According to r2SCAN+rVV10, Mg2ZrFeRh4 in P4/mmm, no. 123 has a near-Fermi-level density of states (DOS, window half-width ≈ 0.4 eV) of 0.266 states/eV per atom, a spin polarization P close to the Fermi level of 2.93 % and a largest atomic spin magnetic moment of 3.497 μ_B.
According to DFT (r2SCAN), the (101) surface of Nb4AlB in P4/mcc (7.7 Å film) has a vacuum work function of 3.79 eV.
At the PET-MAD-S 1.6 (machine-learned potential) level, a neutral Ta-site vacancy in ordered Ta0.5Nb0.5SiP in P4mm, no. 99 (24-atom supercell, elemental reference states) shows a formation energy E_f of 4.06 eV.
At the DFT (LDA) level, the Zr3ZnO (110) surface in Cmcm, no. 63 (film 6.5 angstroms in thickness) shows a near-Fermi-level density of states (DOS, window half-width ≈ 0.2 eV) of 1.117 states/eV per atom.
At the PET-MAD-S 1.6 (machine-learned potential) level, Mg2ZrSc5Ru4 in I4/mmm shows a volume per atom of 19.1 Å³ per atom.
At the DFT-PBEsol level, Cd replacing Zn (site 2 of 3) in Y2AgZn4Al3 in C222, no. 21 (site fraction 1/12) shows a substitution energy of 0.35 eV.
According to DFT-PBEsol, MgCdCoAs2O8 in P1, no. 1 has a mean nearest-neighbour (NN) distance of cadmium for a coordination number of 5 of 2.257 Å.
According to DFT (r2SCAN), the Zr6FeCo5 (010) surface in Cmmm, no. 65 (film 13.3 angstroms in thickness) has a vacuum work function of 3.95 eV.
According to HISS, Hf replacing Zr (5-fold site) in Zr4N3 in P-1, no. 2 (site fraction 1/16) has a near-Fermi-level density of states (DOS, window half-width ≈ 0.4 eV) of 0.307 states/eV per atom.
At the SCAN0 level, a neutral As self-interstitial in ordered K1.5Na0.5CuAs in Pm, no. 6 (32-atom supercell) (remark: doubtful) shows a calculated maximum bandgap in the neighbourhood of the Fermi energy of 1.231 eV and a calculated ε(lowest unoccupied) − ε(highest occupied) of 1.231 eV.
According to DFT (r2SCAN), LuPd2Si2 in I4/mmm, no. 139 has a near-Fermi-level density of states (DOS, window half-width ≈ 0.4 eV) of 0.449 states/eV per atom.
According to HSEsol, the (010) surface of Sc6SiSe3S2 in C2/m (5.6 Å film) has a near-Fermi-level density of states (DOS, window half-width ≈ 0.2 eV) of 0.308 states/eV per atom.
According to HSEsol, CsRbCa2H6 in Fm-3m has a S-wave velocity of the polycrystalline material of 2.782 km s⁻¹ and a θD from elastic constants of 345.5 K.
According to r2SCAN+SOC, BeZn8Te9 in Cm, no. 8 (pair arrangement: intermediate) (remark: doubtful: it includes the strain energy of another functional's geometry) has a pair interaction energy (negative = attractive) of -0.045 eV.
According to DFT (LDA), the (110) surface of Fe4Al3Si in P4/mmm (9.9 Å film) (remark: doubtful: it includes the strain energy of another functional's geometry) has a specific surface energy of 2.68 J m-2.
At the mBEEF level, Al replacing Si in BaScSi in P4/nmm, no. 129 (site fraction 1/8) shows a near-Fermi-level density of states (DOS, window half-width ≈ 0.4 eV) of 0.760 states/eV per atom.